DFT results

orthorhombic AlB4 (Pnma, no. 62) by r2SCAN meta-GGA => bulk modulus 183 GPa
pyrochlore Y2Zr2O7 by DFT (PBEsol) => density 5.53 g/cm³, energy above competing phases 63 meV/atom
orthorhombic Ca4La5Ge10 (Cmmm, no. 65) by r2SCAN meta-GGA => density 5.39 g/cm³, energy above competing phases 42 meV/atom, cohesive energy 4.34 eV/atom, states at Fermi level 0.50 per eV per atom
rhombohedral B5O6Cl3 (R-3c, no. 167), substitutional Be impurity at the B site by derived from HSE06, and from the study of a defect (r2SCAN+rVV10, against HSE06's band edges, with one trapped carrier's self-interaction removed) => distance of the dopant's acceptor level from the nearer band edge 2.72 eV
orthorhombic Al4As2Se3 (Imm2, no. 44) by r2SCAN meta-GGA => net magnetic moment 0.00 μB per atom
wurtzite-derived Zn2SbN3 (Cmc21, no. 36), (010) surface plane by r2SCAN+rVV10 => surface energy 0.87 J/m²
MgNiMn2O6 (R-3) by r2SCAN+U => shear modulus 106 GPa, Young's modulus 268 GPa
orthorhombic Co15Ni2Sn (Cmcm, no. 63) by r2SCAN meta-GGA (remark: the magnetic order is undecided) => largest atomic moment 2.02 μB, magnetisation 1.57 T, size of the spin polarisation at Fermi level 57 %, lead of parallel spins over the best other order 0.0 meV per magnetic atom
CuMoO4 (C2/c), (111) surface, on: cation by r2SCAN+U => adsorption energy of H2O on a metal or metalloid ion -0.44 eV, adsorption energy of NH3 on a metal or metalloid ion -0.80 eV, adsorption energy of H2O on a metal or metalloid ion less that of NH3 0.36 eV
orthorhombic ScGe2 (Cmcm, no. 63) by DFT (PBEsol) => density 5.92 g/cm³, energy above competing phases -35 meV/atom, states at Fermi level 0.37 per eV per atom
monoclinic Zr8Ge8Sb3AsTe4 (Pm, no. 6) by r2SCAN meta-GGA => net magnetic moment 0.00 μB per atom
cubic SrY3GaS3 (Pm-3m, no. 221), (100) surface plane by r2SCAN meta-GGA => surface energy 0.72 J/m²